Calculations on MgLa2HfO6 (R-3, No. 148) with RS-DDH yield a theoretical minimum vertical band gap of 6.860 eV.
With rVV10, we obtain for C18H4F4N4Se4 (P-1) a theoretical minimum vertical band gap of 1.348 eV.
Calculations on AuCl3 (gold(III) chloride) (P2_1/c, No. 14) (strained +4.5% in shear between [001] and [010]) with LDA (VWN) yield a theoretical minimum vertical band gap of 1.171 eV.
Calculations on CdPbO3 (R-3, No. 148) (cell parameters taken from CdSnO3) with B1WC yield a theoretical minimum vertical band gap of 1.357 eV.
With DFT (PBEsol), we obtain for LiBSe2 (I-42d, No. 122) a theoretical minimum vertical band gap of 1.826 eV.
Calculations on K6ZnCdH10 (I-42m, No. 121) (-2% isotropic strain within the (001) plane) with r2SCAN meta-GGA yield a theoretical minimum vertical band gap of 4.106 eV.
Calculations on phenanthrene (C14H10) with r2SCANh yield a theoretical minimum vertical band gap of 3.557 eV.
With GW (G₀W₀@HSE06), we obtain for AgBC4As4 (P-43m, No. 215) a theoretical minimum vertical band gap of 5.008 eV and a median of the optical transition energies of 6.651 eV.